At the r2SCAN+rVV10 level, NaCuMnTe2 [P3m1] shows a D_calc of 5.30 g/cm³, an energy relative to competing phases of 9 meV per atom and an energy of cohesion of 3.33 eV/atom. At the r²SCAN level, ThNiSn [P63mc] shows a total magnetic moment per atom of 0.00 μB per atom. According to r2SCAN+U, Co3Al3Cr2O12 [R3] has a total magnetic moment per atom of 0.00 μB per atom. According to r2SCAN+rVV10, K2Ag2SiTe4 [Ibam] has a D_calc of 4.89 g/cm³, an energy relative to competing phases of 12 meV per atom and an energy of cohesion of 3.10 eV/atom. At the r²SCAN level, ZrNi2Be4 [P42/mnm] shows a calculated E_gap of 0.00 eV. According to DD-r2SCANH with spin-orbit coupling, BaP2N4 [Imm2] has a DD-r2SCANH minimum direct gap minus fundamental gap of 0.17 eV. According to r²SCAN, Li2GeF6 [P321] has a formation energy per atom of -2.96 eV/atom. According to r2SCAN+U, LiAlO2 [Cmc21] (spin-unpolarized) has a calculated E_gap of 7.18 eV. According to a learned potential, on a structure that the potential relaxed and DFT didn't, Li8B2O7 [P-1] has a volume after relaxation with a machine-learning interatomic potential instead of DFT of 8.53 Å³/atom, a MLIP formation energy (MLIP-relaxed structure, no DFT relaxation) of -2.361 eV/atom and a machine-learned force field energy above the hull of competing phases (MLFF-optimised geometry, not optimised by DFT) of 99 meV per atom. According to r2SCAN+rVV10, Tl2Hg3Se3S [Cc] has a D_calc of 8.69 g/cm³, an energy relative to competing phases of 1 meV per atom and an energy of cohesion of 2.34 eV/atom. At the r²SCAN level, Re3BC [Cmcm] shows a D_calc of 17.36 g/cm³, an energy of cohesion of 7.16 eV/atom and an electronic density of states at the Fermi level N(E_F) of 0.52 per eV per atom. At the GGA-PBE level, BaHI [P4/nmm] shows a total magnetic moment per atom of 0.00 μB per atom. According to r2SCAN+rVV10, Mg2MnPBr3 [P-3m1] has a D_calc of 3.80 g/cm³, an energy relative to competing phases of 37 meV per atom and an energy of cohesion of 3.45 eV/atom. According to HSE, K2NiBr6 [P-3m1] has a calculated minimum vertical gap between the valence and conduction bands of 1.10 eV. At the r2SCANh level, SrNiSi2O6 [C2/c] shows a r2SCANh band gap of 5.12 eV and an offset of the lowest direct bandgap above the fundamental bandgap with the r2SCANh hybrid functional of 0.00 eV. According to GGA-PBE, Nb4SiB4 [Immm] has a total magnetic moment per atom of 0.00 μB per atom.